Computed values

At the BLYP level, K2CoTe2 [Ibam] (spins ferromagnetic) shows a DOS within ~0.4 eV of EF of 0.788 states/eV per atom, a spin polarization near the Fermi level of -61.10 % and a largest on-site spin moment of 2.072 μB.